{"formula": "CH2C(CH2)NH* dissociation to CH2C(CH2)N* + H* on Ni-terminated δ-Ni2Si(100) (cell axes ordered b < a < c)", "xc": "RPBE//rev-vdW-DF2", "activation barrier from the adsorbed reactant [eV]": 1.27}